First-principles data

triclinic Sc₂HfZr₂Co₂ (space group P1, triclinic)
functional: HSE06
theoretical E_g: 0.00 eV

monoclinic ZrW₂O₈ (space group C2/m, monoclinic)
functional: GGA-PBEsol
enthalpy of formation: -2.51 eV/atom

CrPS₃Te, point defect Zn_Cr in a sheet, 1 in 6
functional: GGA-PBEsol
M_tot per cell: 14 μB
highest spin moment of any atom: 2.704 μB

tetragonal AgCu₆ (space group I4/mmm, tetragonal), point defect Li_Ag, 1 in 5
functional: GGA-PBEsol
energy of substitution: -0.83 eV

NiAs-type NbS(101̄0) surface, 8.5 Å film
functional: r²SCAN
work function φ: 4.20 eV

HfPd4Zn5 (space group P4/mmm)
functional: PET-MAD-S 1.6 (machine-learned potential)
cell volume per atom: 14.6 Å³/atom

orthorhombic InGaAl₃As₃Sb₂ (space group C222, orthorhombic)
functional: r²SCAN
enthalpy of formation: -0.37 eV/atom

tetragonal CaPd₂Au₄(101) surface (space group I4/mmm, tetragonal), 8.4 Å film
functional: PBEsol+DMFT
largest long-lived d-shell local moment in the paramagnetic state: 0.025 μB
max. d-shell μ_inst: 0.608 μB
ratio of the quasiparticle effective mass to the band mass: 1.021

spinel TiS₂, point defect Se_S, 12.5% Se
functional: PBEsol+DMFT
largest long-lived d-shell local moment in the paramagnetic state: 0.000 μB
max. d-shell μ_inst: 1.439 μB

Hf3ZrO (space group P1), neutral O interstitial, 30-atom cell
functional: r²SCAN
maximum change in position of a host atom: 0.069 angstrom

CoIn2, (101) film, about 8 Å thick, with Fe for the outermost Co
functional: GGA-PBEsol
work function φ: 4.33 eV

orthorhombic ordered CdSe₀.₇₅Te₀.₂₅ (space group Amm2, orthorhombic), point defect Vac_Cd⁰ (next to 4 Se), 32-atom cell
functional: DD-r²SCANH
theoretical max. energy gap near E_F: 1.451 eV
theoretical energy of the lowest unoccupied state relative to the highest occupied state: 0.000 eV
highest spin moment of any atom: 0.081 μB

trigonal InGa₂Al₃P₆ (space group P3m1, trigonal)
functional: r²SCAN
lattice constant a: 3.905 angstrom
lattice constant c: 19.33 angstrom

rhombohedral double perovskite Ba₂BiSbO₆, point defect Zr_Bi, 1 in 4
functional: AM05+U
theoretical max. energy gap near E_F: 1.687 eV
theoretical energy of the lowest unoccupied state relative to the highest occupied state: 0.000 eV

monoclinic TaNb₇As₂P₆ (space group Cm, monoclinic), point defect Vac_Nb⁰ (site 2 of 7), 32-atom cell
functional: r²SCAN
average outward breathing displacement of the defect's nearest neighbours: -0.035 angstrom
maximum change in position of a host atom: 0.079 angstrom

tetragonal Fe₃PtNi₃ (space group I4mm, tetragonal)
functional: GGA-PBEsol
remark: doubtful: it relaxed to a cell whose proportions differ from the given one's by over 8%
cell volume per atom: 11.6 Å³/atom

Rb3Na6Sb2AsO12 (space group I222)
functional: PBEsol+D3(BJ)
remark: doubtful: it includes the strain energy of another functional's geometry
enthalpy of formation: -1.70 eV/atom

YZnIn6 (space group P4/mmm), neutral Y vacancy, 32-atom cell, from the pure elements
functional: LDA
remark: doubtful: it includes the strain energy of another functional's geometry
defect formation enthalpy ΔH_f: 2.42 eV

trigonal Zr₃AlCN (space group P3̄m1, trigonal), point defect Vac_C⁰, 36-atom cell
functional: N12
density of states within about 0.4 eV of the Fermi energy: 0.455 states/eV per atom

Rb₂TeO₂F₄, film with its surfaces parallel to the (110) planes, about 10 Å thick ({10-10} on the underlying hexagonal axes), with K for the outermost Rb
functional: HISS
E_vac − E_VBM: 8.29 eV

BaLa2PdO5 (space group P4/mbm), In substituting for Pd, 1 in 4
functional: HSE06
energy of substitution: 1.35 eV

monoclinic Sc₂Cu₂Zn₃ (space group C2/m, monoclinic), point defect Cd_Zn (12-fold site), 1 in 12
functional: GGA-PBEsol
energy of substitution: 0.38 eV

tetragonal Y₃Co₂Ni(110) surface (space group P4/mmm, tetragonal), 7.0 Å film
functional: r²SCAN
surface energy per unit area: 1.44 J m-2

tetragonal TiNb₂Ge₂ (space group P4/mbm, tetragonal)
functional: GGA-PBEsol
density of states within about 0.4 eV of the Fermi energy: 0.419 states/eV per atom

tetragonal Y₈Ge₅Te (space group I4̄, tetragonal), point defect Pb_Ge (site 1 of 2), 1 in 10
functional: r²SCAN
energy of substitution: 0.77 eV

orthorhombic CePtZn (space group Pnma, orthorhombic)
functional: PET-OMat-S (machine-learned potential)
remark: without LO-TO splitting
highest optical phonon frequency at Γ: 173 cm⁻¹

monoclinic LuScMn₃FeC₄ (space group C2, monoclinic)
functional: MACE-MPA-0 (machine-learned potential)
Γ-point frequency of the computational cell's topmost phonon branch: 747.3 cm⁻¹
LuScMn₄C₄–LuScFe₄C₄ mixing energy (F222 endmembers as reference): 9.661 meV/atom

orthorhombic La₂AgZn₄Ge₃ (space group C222, orthorhombic), point defect In_Ge (4-fold site), 1 in 9
functional: GGA-PBEsol
energy of substitution: 0.12 eV

orthorhombic Tl₂AlF₅ (space group Cmcm, orthorhombic), point defect Cd_Tl, 1 in 8
functional: HSE06
lattice constant a: 9.267 angstrom
cell parameter along the b axis: 9.236 angstrom
lattice constant c: 7.358 angstrom
mean dopant-site bond length (CN = 10): 3.029 angstrom
per-atom volume change ΔV/V_0: 3.298 %

cubic Cs₂RbAsF₆(110) surface (space group Fm3̄m, cubic), 6.6 Å film
functional: optB88-vdW
electron affinity χ: 1.56 eV

tetragonal Y₅Au₂Sb (space group I4/mcm, tetragonal), point defect Vac_Sb⁰, 32-atom cell
functional: r²SCAN
average outward breathing displacement of the defect's nearest neighbours: 0.032 angstrom
maximum change in position of a host atom: 0.040 angstrom

orthorhombic CsPbI₃(100) surface (space group Cmcm, orthorhombic), 9.4 Å film
functional: GGA-PBEsol
surface energy per unit area: 0.16 J m-2